Calculated properties

- MoHgO₄ (space group C2/c, monoclinic): the Bethe-Salpeter equation for an X-ray absorption spectrum (on r2SCAN's bands) (remark: at one of O's 2 sites) cross-section at the first peak of the O K edge by the Bethe-Salpeter equation 1.88 Mb